r²SCAN predicts that a neutral Ag vacancy defect (Vac_{Ag}) (next to 7 Ag, 2 Au and 3 Pd) in monoclinic PdAuAg4 (space group C2/m) (36-atom cell, from the pure elements) has a formation energy of 0.9 eV.
SG4 predicts that a neutral Se-on-S antisite (site 4 of 6) in TaMoS3Se (space group P3m1) (36-atom cell, from the pure elements) (remark: doubtful: it includes the strain energy of another functional's geometry) has a formation energy of 0.2 eV.